First-principles data

formula	case	functional	remark	adsorbate contribution to the deformation energy [eV]
dicobalt hexacarbonyl tert-butylacetylene adsorbed on bare Si(100), with buckled dimers (p(2×2))	associative (non-dissociative) adsorption at 0.42 nm⁻²	r²SCAN+rVV10	partly dissociated, with a bond stretched by over 18%	5.21